* silicon (100)-(2×1) surface whose dimers each carry one NH2 and one H, with NH2 always on the same side of the row, etch step (*Si)2(*SiH)Si(NH2) + HBr(g) → (*Si)2SiBr(NH2) + *SiH2 (HBr breaking the Si-Si dimer bond), in-plane cell area of 1.18 nm²: RPBE//r2SCAN+rVV10 (remark: not checked against measurements) reaction energy (from the separated reactants to the product) -0.21 eV
* gaseous BH2Br, name: bromoborane: G0W0@ωB97X-D3(BJ)//ωB97X-D3(BJ) (remark: not checked against measurements) binding energy of occupied level 6 (counted from the highest, with levels of like energy grouped) 24.7 eV
* a parallel bilayer of GaSe in AbbA AbbA stacking, under a vertical pressure of 4 GPa, sites lettered from the bottom, anions in capitals: HSE06-D3(BJ) on r2SCAN+rVV10 geometries (remark: not checked against measurements; sensitive to the layer spacing, which this method didn't relax) energy (enthalpy) relative to AbbA BccB stacking 298.18 meV per unit cell
* the reaction Si2H6* → 2 SiH3* on Ru(0001) precovered with 5.9 Cl per nm², 1.02 nm² cell: r2SCAN+rVV10//rev-vdW-DF2 (remark: the same calculation in rev-vdW-DF2 missed its lab check on clean surfaces' barriers; an adsorbate has partly split; it may split as it lands; the barrier may be too low, as DFT didn't follow the whole path) activation barrier from the adsorbed reactant 0.45 eV
* BN (F-43m), interstitial Si, charge +2: r2SCAN + T-matrix (remark: not checked against measurements; the defect's scattering is probably a little low; a charged defect's resonance can depend on the cell's size) lowest resonant phonon-scattering frequency (sharp or broad, from the scattering phase shifts) 4.5 THz
* C (Fd-3m), Cd on C's site, charge +1, spin 3/2, about Td symmetry, nucleus: Cd with 12 C at 1.92 to 2.58 Å, part of the defect, 1.92 Å from the atom with the most spin: DD-PBE0 on HSE06 geometries net spin on the atom (in its Voronoi cell) 0.304 electrons
* non-crystalline In-Ga oxide of metal composition In:Ga = 1:5, In atom (bonded to 6 O; 3.67 Å from the defect) at an O vacancy holding two H (charge 0; as two H on metals; the missing O was bonded to 3 Ga; nearest metals Ga at 2.0 Å, Ga at 2.1 Å, Ga at 2.5 Å, Ga at 3.4 Å and In at 3.5 Å): DFT-r2SCAN (remark: such values missed their lab check, which had only other elements; a learned potential made the glass) quadrupole coupling C_Q of ¹¹⁵In -259 MHz, field-gradient asymmetry η 0.72
* Ti (P63/mmc), W substituting for Ti at the unstable stacking fault for 1/3[-12-10] slip on (10-10): RPBE on r2SCAN geometries (remark: not checked against measurements) segregation energy (on the site nearest the fault plane, negative if bound) -0.312 eV
* otherwise H-covered Ge(001) with a (2×1) reconstruction, reaction GaCl3(g) → GaCl2* + Cl* (dissociative adsorption; GaCl2 goes to the Sn atom and Cl to the Ge atom) at the two atoms of one dimer (bare Ge and bare Sn), surface supercell of 2.56 nm²: r2SCAN+rVV10 zero-point correction to the adsorption energy before reaction 0.03 eV
* amorphous In-Ga-Zn oxide (In:Ga:Zn = 5:1:3), random O atom, defect-free: r2SCAN with a full core hole (remark: such values missed their lab check; a learned potential made the glass) onset of the O K-edge absorption (where the cross-section reaches 0.25 Mb, with 1 eV broadening, calibrated to ZnO's measured peak, mean over the 5 sites where it's bonded to 2 In and 1 Zn) 531.26 eV, onset of the O K-edge absorption (where the cross-section reaches 0.25 Mb, with 1 eV broadening, calibrated to ZnO's measured peak, mean over the 10 sites where it's bonded to 2 In and 2 Zn) 531.73 eV, onset of the O K-edge absorption (where the cross-section reaches 0.25 Mb, with 1 eV broadening, calibrated to ZnO's measured peak, mean over the 8 sites where it's bonded to 3 In and 1 Zn) 531.61 eV, onset of the O K-edge absorption (where the cross-section reaches 0.25 Mb, with 1 eV broadening, calibrated to ZnO's measured peak, mean over the 3 sites where it's bonded to 1 In, 1 Ga and 2 Zn) 532.12 eV, onset of the O K-edge absorption (where the cross-section reaches 0.25 Mb, with 1 eV broadening, calibrated to ZnO's measured peak, mean over the 3 sites where it's bonded to 1 In and 3 Zn) 531.88 eV
* substrate-free ultrathin film of anatase-type TiO2 (parent space group I41/amd, (101) orientation, 6 cation layers), 2×1 cell, bare faces, 2 yttrium in place of titanium and 1 oxygen vacancy per 39 Å² cell, dopants in the first cation layer from the surface: r2SCAN+rVV10 (remark: this method missed its lab check) segregation energy from the film's middle (negative if favorable) -0.401 eV per Y
* magnesium- and molybdenum-codoped wurtzite GaN, with 6.25% and 2.08% of cation sites occupied, respectively, zero stress, single Ga44Mg3MoN48 SQS, homogeneous polarization switching via the nonpolar h-BN-like phase: HSE06 on r2SCAN+rVV10 geometries calculated band gap (at the transition state) 1.90 eV
* amorphous Ni72Al18N10, melt-quenched, begun with parallel moments, atoms at rest: r2SCAN + Kubo-Greenwood on PBEsol geometries (remark: the same calculation in PBEsol missed its lab check on glasses; this functional tends to overestimate metals' moments; a learned potential made the glass) residual resistivity of one spin channel alone (spin parallel to the starting moments) 260 μΩ cm, residual resistivity of one spin channel alone (spin antiparallel to the starting moments) 260 μΩ cm
* low quartz (SiO2), complex formed by Si-site B and Si-site P (B(Si)–P(Si)), net spin moment: 1 μB for charge -1, 0 μB for charge -2, metastable defect configuration for charge -1: DFT-HSE06 (remark: one charge is never the lowest (negative U); the pair isn't bound at some charges) transition level above valence band (-1/-2) 5.83 eV, transition level below conduction band (-1/-2) 2.00 eV
* amorphous Ga-Zn oxide (Ga:Zn = 1:2), O atom (bonded to 1 Ga and 2 Zn at 1.86 to 1.95 Å), defect-free, quenched sample 4: LAK on r2SCAN geometries (remark: such values missed their lab check; a learned potential made the glass) quadrupole coupling C_Q of ¹⁷O 4.04 MHz
* amorphous multicomponent oxide with In, Ga and Zn cations in a mole ratio of 5:1:6, In atom (bonded to 6 O at 2.11 to 2.34 Å), quenched, defect-free, sample ID 5: r2SCAN with semicore states (remark: such values missed their lab check, which had only other elements; a learned potential made the glass) quadrupole coupling C_Q of ¹¹⁵In 205 MHz
* non-crystalline In-Zn oxide of metal composition In:Zn = 5:1, O atom (bonded to 3 In; 2.89 Å from the defect) at an O vacancy holding two H (charge 0; as two H on metals; the missing O was bonded to 3 In; nearest metals In at 1.8 Å, In at 2.2 Å, In at 2.3 Å, In at 3.1 Å and In at 3.3 Å): LAK on r2SCAN geometries (remark: such values missed their lab check; a learned potential made the glass; includes a lasting rearrangement of the glass) quadrupole coupling C_Q of ¹⁷O 5.30 MHz
* wurtzite AlN, complex formed by Al-site Hf and an Al vacancy defect (Hf(Al)–Vac(Al)), charge 0, spin 1, about Cs symmetry, nucleus: Al with 4 N at 1.87 to 1.89 Å, 1.89 Å from the atom with the most spin, mean of 2 alike: r2SCAN on HSE06 geometries (remark: the isotropic part lacks core polarization) isotropic ²⁷Al hyperfine coupling a -13.3 MHz, axial ²⁷Al hyperfine coupling b (A∥ = a + 2b) 0.55 MHz
* fcc Cu Σ5(310)[001] symmetric tilt grain boundary with substitutional Zn, GB coverage of one Zn atom per 0.20 nm², uniaxial strain along the GB normal at 0 K with no lateral strain, 40-site bicrystal supercell, shortest dimension 3.6 Å, 12 Å between GBs, zero strain at the solute-free bicrystal length, positive in tension: RPBE normal stress (at 15.75% strain) 12.9 GPa
* NiAl (Pm-3m), Ca migration by the vacancy mechanism, starting from Ca on Ni's site and a vacancy of Ni, whose lowest pair has Ca moved to Al's site: PBEsol on r2SCAN geometries (remark: not checked against measurements; a lower resting form in this method isn't counted; an upper bound; activation energies built on it missed their lab check) migration barrier (in all three dimensions) 2.65 eV, top of the highest hop in which the guest moves (above the lowest guest-vacancy pair) 0.65 eV
* a-Si3N4 carrying 4.3 F and 4.3 NH per square nanometre, Al atom (bonded to 3 Cl, and to N of the surface) of intact adsorbed AlCl3, surface coverage 0.86 nm⁻²: r2SCAN ΔSCF on r2SCAN+rVV10 geometries (remark: its lab check passed, but had no case like this; one small patch, and a learned potential made the glass; the surface is metastable, as it has a lower form; its calibration, in a metal, may not carry over) core-level Al 2p3/2 binding energy (from the vacuum level of the adsorbate-free surface, calibrated to one measured line) 79.61 eV
* O vacancy in amorphous In-Ga-Sn-Zn oxide (In:Ga:Sn:Zn = 2:1:1:2): HSE06 (relaxed in HSE06) (remark: a learned potential made the glass; not checked against measurements) standard deviation over sites of the lowest single-hop barrier (charge +2, the vacancy moves) 0.34 eV
* NbAl3 (I4/mmm), Ta migration by the vacancy mechanism, on Al's site, paired with a vacancy of Al: RPBE on r2SCAN geometries (remark: not checked against measurements; an upper bound; activation energies built on it missed their lab check) migration barrier (within the (001) plane) 1.22 eV, upper bound on the migration barrier (in all three dimensions) 1.69 eV, top of the highest hop in which the guest moves (above the lowest guest-vacancy pair) 1.05 eV
* loss of one H atom from adsorbed HCOOH to the Rh(211) surface, leaving COOH* and H*, at a chlorine precoverage of 5.6 atoms per nm², A = 1.07 nm²: r2SCAN+rVV10//rev-vdW-DF2 (remark: not checked against measurements; the layer rearranges into a higher form than its reference, and a lower one may exist; the slab's lower magnetic state isn't used) reaction energy (each species adsorbed separately) -0.24 eV
* the transition state in the aqueous oxidation of the Ge-Ge bond of GeH-Ge at a corner of a ten-atom cage cut from germanium and capped with H, as on a (111) face (a cluster model of germanium) by H2O2, 3 further explicit waters, etchant at 1 mol/L, one-step oxidation; at this point: 2 Ge-O bonds form, Ge-Ge breaks, O-O breaks and 4 H transfers: ωB97M-V/SMD//B3LYP-D4 (remark: probably too high, as this functional overestimates saddles with a long O-O bond) Ge-Ge Wiberg bond order (bond to the leaving group) 0.67, intrinsic atomic orbital charge on the central Ge 0.15 e, intrinsic atomic orbital charge on the leaving Ge 0.28 e, Ge-O Wiberg bond order (forming bond) 0.24
* (-111)-oriented β-ZrF4 surface, ligand transfer F* + TiCl4 → Cl* + TiFCl3, which hands Cl to a top Zr atom (originally bonded to 6 F), cell area 1.80 nm²: transition-state theory on HSE06-D3(BJ)//r2SCAN+rVV10 (remark: r2SCAN+rVV10 missed its lab check on barriers; a higher saddle may lie on the way; the products lie above the transition state) log10 of the rate of crossing the barrier in s⁻¹ (from the gas at 1 Torr, per free site, 150 °C) 3.3, log10 of the rate of crossing the barrier in s⁻¹ (from the gas at 1 Torr, per free site, 250 °C) 2.8, log10 of the rate of crossing the barrier in s⁻¹ (from the gas at 1 Torr, per free site, 350 °C) 2.5, log10 of the rate constant of crossing the barrier in s⁻¹ (from the adsorbed state, 150 °C) 8.2, log10 of the rate constant of crossing the barrier in s⁻¹ (from the adsorbed state, 250 °C) 8.9, log10 of the rate constant of crossing the barrier in s⁻¹ (from the adsorbed state, 350 °C) 9.4
* the reaction SiCl4* → SiCl3* + Cl* on Si-terminated ZrSi2(021) (axes c < a < b): optB88-vdW//rev-vdW-DF2 (remark: the same calculation in rev-vdW-DF2 missed its lab check; DFT didn't follow the whole path) activation barrier from the adsorbed reactant 0.33 eV, energy of the transition state relative to the gas-phase reactant -0.15 eV
* Mo (Im-3m), interstitial-substitutional C-Cl pair (Cl on the Mo site), 108-atom host supercell, defects separated by 2.76 Å, no host atom adjacent to both, 5 molybdenum atoms next to the carbon: RPBE on rescaled r2SCAN geometries (remark: not checked against measurements; the interaction reaches far, so further shells and periodic images may matter) binding energy (positive if they attract) 0.219 eV
* In on the Si site near the a-SiO2/a-InGaZnO4 heterointerface (interface model 2), 1.6 Å into the amorphous SiO2 from interface 1, at a site bonded to 4 O, Fermi level at the VBM of amorphous InGaZnO4, against tetragonal In and Si: DFT-r2SCAN (remark: one site in one model; not checked against measurements) formation energy (charge -1) 7.04 eV
* non-crystalline Ga-Zn oxide of metal composition Ga:Zn = 2:1, Zn atom (neighbours O at 1.85, 1.85 and 1.95 Å; nearest metal Zn at 2.96 Å; 2.29 Å from the defect) at an O vacancy (charge +2; the missing O was bonded to 2 Ga and 1 Zn; nearest metals Ga at 2.3 Å, Zn at 2.3 Å, Ga at 2.4 Å, Ga at 3.1 Å and Ga at 3.4 Å): LAK on r2SCAN geometries (remark: such values missed their lab check; a learned potential made the glass) quadrupole coupling C_Q of ⁶⁷Zn 58.6 MHz, field-gradient asymmetry η 0.35
* reaction Al(CH3)2Cl* → Al(CH3)2* + Cl* on Al-terminated γ-TiAl(110) precovered with 7.3 Br per nm², A = 1.37 nm²: optB88-vdW//rev-vdW-DF2 (remark: the same calculation in rev-vdW-DF2 missed its lab check on clean surfaces' barriers; the layer has a lower arrangement that the search missed; the surface itself rearranges; may include a further rebuilding of the surface; any barrier to entering the layer is left out) energy of the transition state relative to the gas-phase reactant -0.78 eV
* zinc-blende SiGe (F-43m), Sn on Ge's site next to a vacancy of Si, an ordered alloy, in its lowest form at each charge: DD-r2SCAN (remark: not checked against measurements) lowest principal value of the elastic dipole (positive if it expands the crystal) (charge -1, Fermi level at the valence band top) -18.9 eV, middle principal value of the elastic dipole (positive if it expands the crystal) (charge -1, Fermi level at the valence band top) -1.8 eV, highest principal value of the elastic dipole (positive if it expands the crystal) (charge -1, Fermi level at the valence band top) 2.6 eV